Calculated properties

When Ni2Au2In [P4/mbm] is calculated with r²SCAN, the quadrupole coupling size (Au) is 246 MHz and the highest NQR line (Au) is 129 MHz.

When Zr2Ni5Ir [Pbam] is calculated with r²SCAN, the quadrupole coupling size (Ir) is 310 MHz and the highest NQR line (Ir) is 156 MHz.

We ran r²SCAN on Sc2IrPt3Ge4 [P-4m2] and found that its quadrupole coupling size (Ir) is 89.6 MHz and its highest NQR line (Ir) is 44.8 MHz.

We ran r²SCAN on Zr3Ir2PdZn3 [P-62m] and found that its quadrupole coupling size (Ir) is 639 MHz and its highest NQR line (Ir) is 319 MHz.

We ran r²SCAN on Zr6CoAu2 [P-62m] and found that its quadrupole coupling size (Au) is 410 MHz and its highest NQR line (Au) is 205 MHz.

We ran r2SCAN+rVV10 on ZnAu2GeTe4 [I-42m] and found that its quadrupole coupling size (Au) is 44.7 MHz and its highest NQR line (Au) is 22.4 MHz.

We ran r²SCAN on Sr2Ir3O9 [I23] and found that its quadrupole coupling size (Ir) is 561 MHz and its highest NQR line (Ir) is 310 MHz.

We ran r²SCAN on La6RuAu2 [P21/c] and found that its quadrupole coupling size (Au) is 165 MHz and its highest NQR line (Au) is 95.0 MHz.

We ran r²SCAN on BaSrAu2In2 [P-3m1] and found that its quadrupole coupling size (Au) is 386 MHz and its highest NQR line (Au) is 193 MHz.

When NiIr [C2/m] is calculated with r²SCAN, the quadrupole coupling size (Ir) is 122 MHz and the highest NQR line (Ir) is 67.1 MHz.

When Ca2Ir3Sn [R-3m] is calculated with r²SCAN, the quadrupole coupling size (Ir) is 442 MHz and the highest NQR line (Ir) is 222 MHz.

We ran r²SCAN on MgAuZn2 [Cmcm] and found that its quadrupole coupling size (Au) is 89.5 MHz and its highest NQR line (Au) is 48.2 MHz.

We ran r2SCAN+rVV10 on Ba2NiGa [R3m] and found that its quadrupole coupling size (Ga) is 26.0 MHz and its highest NQR line (Ga) is 13.2 MHz.

We ran r2SCAN+rVV10 on MgHgSe2 [I-42d] and found that its quadrupole coupling size (Hg) is 9.72 MHz and its highest NQR line (Hg) is 4.86 MHz.

When CaAuCd [Pnma] is calculated with r²SCAN, the quadrupole coupling size (Au) is 258 MHz and the highest NQR line (Au) is 147 MHz.

When La3Ir2PtZn3 [P-62m] is calculated with r²SCAN, the quadrupole coupling size (Ir) is 393 MHz and the highest NQR line (Ir) is 196 MHz.